First-principles data

Formula; Space group; Case; Functional; Remark; WF [eV]
Fe2Co (11-20); P-6m2; t_film = 7.3 Å; PBEsol; doubtful: the cells may differ in a second way, such as a distortion that only some of them made, so their differences needn't come from the stated change; 4.2
VSnS4; Pmn21; atomically thin sheet, 1 layer thick; rVV10; doubtful; 5.9
HfSeHBr; R3m; atomically thin sheet, 3-layer-thick film; r²SCAN+SOC; doubtful; 6.3
Sc3MnNi2; P4/mmm; (110) surface, 6.6 Å film; r2SCAN; -; 3.6
Mg3NiIn3Ge2 (10-10); P-62m; t_film = 6.3 Å; r²SCAN+rVV10; -; 4.3
Ag3CuAl2; P4mm; (110) surface, 6.4 Å film; HSEsol; -; 4.4
MgZrRuRh; F-43m; (110) surface, 8.9 Å film; HSE03; -; 4.2
Zr2NbAu (1 1 0); P4/mmm; t_film = 7.3 Å; HSE06; -; 4.0
NiSn (10-10); P63/mmc; t_film = 13.6 Å; PBEsol; -; 4.2
La3IrNi2Zn3; -; (10-10) slab, thickness: approx. 12 Å, indexing: ordered cell; v2-sregTM; -; 2.7
TiNiAg (1 1 0); I4mm; t_film = 13.4 Å; TASK; -; 4.1
MnFeAl2 (1 0 0); I-4m2; t_film = 3.6 Å; PBEsol; -; 3.7